| compound | space group | case | method | remark | work function Φ [eV] |
|---|---|---|---|---|---|
| Ga2Al3O8 (1 0 0) surface | C2/m | film thickness 4.5 Å | HSE06 hybrid DFT | - | 7.02 |
| TiSe | P-6m2 | (11-20) surface, 8.4 Å film | HISS | - | 3.83 |
| ScCoC2 (1 0 0) surface | P4/nmm | film thickness 8.3 Å | GGA-PBEsol | - | 3.96 |
| Nb2Cu | - | (001)-oriented film, ~9 Å thick | HSE06 hybrid DFT | - | 3.46 |
| Zr3Pd2Al (1 0 1) surface | P4/mmm | film thickness 11.7 Å | GGA-PBEsol | - | 3.94 |
| SrPtZn (11-20) surface | P6_3/mmc | film thickness 6.5 Å | AM05 | - | 2.53 |
| Au3In5Sb (0 1 0) surface | Imm2 | film thickness 7.0 Å | HSE06 hybrid DFT | doubtful | 4.09 |
| BaY4In5 (1 1 0) surface | P4/mmm | film thickness 10.7 Å | r²SCAN+SOC | - | 3.31 |
| SrAu6Si (10-10) surface | R-3m | film thickness 9.7 Å | HSEsol | - | 4.29 |
| hafnium monosulfide (1 1 0) surface | I4_1md | film thickness 8.3 Å | DFT-LDA | - | 2.94 |
| MgLaNi2As2 | P-3m1 | (11-20) surface, 8.2 Å film | EV93 | - | 3.33 |
| SrZn2Al2 | - | (100)-oriented film, slab thickness of about 8 Å, indexed in the ordered cell, Al atoms nearest the surface replaced with In | DFT-LDA | - | 4.07 |
| Ti2In (0 1 0) surface | Cmcm | film thickness 14.4 Å | HSEsol | - | 4.31 |
| RuRhAlSi | F-43m | (110) surface, 4.2 Å film | HSE06 hybrid DFT | - | 4.75 |
| Pd5Au4Ag2 (0 1 0) surface | P-1 | film thickness 4.8 Å | r2SCAN meta-GGA | - | 5.07 |
| Cs4PtO4 | - | (010)-oriented film, thickness ≈ 13 Å, indices referred to the ordered cell | BEEF-vdW | - | 3.65 |
| NbAuAl (1 1 0) surface | I4mm | film thickness 8.4 Å | MS0 | - | 4.26 |
| NbRhNi (0 1 0) surface | Amm2 | film thickness 5.4 Å | r²SCAN+rVV10 | doubtful: the cell's symmetry or starting geometry may have kept it from a lower structure | 4.51 |
| Ba3Sr3Ca (0001) surface | P6_3/m | film thickness 10.3 Å | HSE06 hybrid DFT | - | 2.45 |
| VPd3 | - | (111)-oriented film, ca. 11 Å thick, outermost palladium exchanged for zinc | optB88-vdW | - | 4.01 |
| NiNbO4 | I41md | (100) surface, 9.8 Å film | GGA-PBEsol | - | 6.73 |
| Hf2PdNi3Al2 (11-20) surface | P3m1 | film thickness 4.1 Å | GGA-PBEsol | - | 4.45 |
| Ti2W2C3 (0 0 1) surface | C2/m | film thickness 5.1 Å | r2SCAN meta-GGA | - | 4.34 |
| LaScCu4 (10-10) surface | P6/mmm | film thickness 11.0 Å | rev-vdW-DF2 | - | 4.24 |
| RhPtCu4 (1 1 0) surface | P4/mmm | film thickness 3.8 Å | r2SCAN meta-GGA | - | 5.09 |
| Y3RhAl3Sn2 (10-10) surface | P-62m | film thickness 6.2 Å | GGA-PBEsol | - | 3.64 |
| Ti5Mo (1 1 0) surface | P-1 | film thickness 5.3 Å | mTASK | - | 3.20 |
| TaW2Mo8 (1 1 0) surface | C2/m | film thickness 12.4 Å | r2SCAN meta-GGA | - | 4.01 |
| BaPt2GeBi (0 1 0) surface | P2_1/m | film thickness 9.3 Å | HSE12 | - | 3.48 |
| La6Ag2Zn (11-20) surface | P-3m1 | film thickness 10.9 Å | HSE06 hybrid DFT | - | 2.88 |
| Y2PdGa | P4/mmm | (110) surface, 12.4 Å film | HISS | - | 3.42 |
| NbSe5 | - | free-standing 2D crystal | GGA-PBEsol | doubtful | 4.31 |